First-principles data

formula & space group & functional & result \\
\hline
Br8K3NaTl4 & R-3m, no. 166 & r2SCAN+rVV10 & quadrupole coupling size (Na) 0.026 MHz; highest NQR line (Na) 0.013 MHz \\
Cs2AgI5 & Fmmm & r2SCAN+rVV10 & mean electron mass 0.45 electron masses \\
D019 InTi3 & P6_3/mmc, no. 194 & DFT (r2SCAN) & unscreened plasma energy of free electrons 2.21 eV; least unscreened plasma energy over polarisations 1.87 eV; lowest plasmon 5.60 eV; plasmonic quality −ε1/ε2 at 633 nm 0.01; sunlight absorbed by an opaque piece 42 %; daylight through a 10 nm film 24 % \\
CeF6KNa & P-3, no. 147 & hybrid DFT (HSE06) & calculated band gap 4.57 eV \\
CH5N7O3 & C2/c, no. 15 & r2SCAN+rVV10 & calculated least direct gap 3.95 eV \\
LaY5Sc2 & Pbam & DFT (r2SCAN) & mean Bader basin volume (La) 39.4 Å³; mean Bader basin volume (Y) 30.5 Å³; mean Bader basin volume (Sc) 30.3 Å³ \\
CaCoF6K2 & P2/m, no. 10 & r2SCAN+U shifted to the HSE06 gap & onset of direct absorption at 1 per μm 7.29 eV; calculated onset above band gap 2.13 eV; onset of direct absorption at 10 per μm 7.43 eV; direct absorption at 589 nm 0.00 per μm; efficiency of an ideal solar cell 0.5 μm thick by direct absorption 0.0 % \\
Ca2MoNa3O6 & C2/m, no. 12 & r2SCAN+U & distance to the next valence band of its spin 1.58 eV \\